First-principles data

Calculations on an isolated sheet of SnCuS₂ in P4mm (2 layers) with LDA (remark: doubtful: the k-mesh, or the interpolation on it, may be too coarse) yield a density of states within about 0.2 eV of the Fermi energy of 0.394 states/eV per atom.